Calculated properties

According to r²SCAN, KSr<sub>2</sub>PuO<sub>6</sub> [P2<sub>1</sub>/c] has a local magnetic moment on Pu of 1.16 Bohr magnetons. At the r²SCAN level, Ca<sub>4</sub>PNSe [Cmcm] shows a Pugh ratio (K/G) of 1.39, a longitudinal wave speed c<sub>L</sub> of 6.31 km/s, a v<sub>t</sub> of 3.82 km/s, an average acoustic velocity of 4.22 km/s, a Debye characteristic temperature of 444 K and a lower limit of lattice thermal conductivity of 0.97 W m⁻¹ K⁻¹. According to r2SCAN+U, RbMoO(PO4)Cl [P4/nmm] has an absolute value of the nuclear quadrupole coupling constant of molybdenum of 4.80 MHz, a highest Mo NQR frequency of 1.44 MHz, an EFG tensor eigenvalue V<sub>zz</sub> for P of 1.05 ×10²¹ V/m², a η of the EFG at P of 0.01, an EFG tensor eigenvalue V<sub>zz</sub> for Cl of 4.41 ×10²¹ V/m² and a η of the EFG at Cl of 0.00. At the r²SCAN level, CaLa3Y3 [P-1] (remark: metallic, and in good metals electrons carry most of the heat) shows a Pugh ratio (K/G) of 1.62, a longitudinal wave speed c<sub>L</sub> of 3.31 km/s, a v<sub>t</sub> of 1.92 km/s, an average acoustic velocity of 2.13 km/s, a Debye characteristic temperature of 191 K and a lower limit of lattice thermal conductivity of 0.36 W m⁻¹ K⁻¹.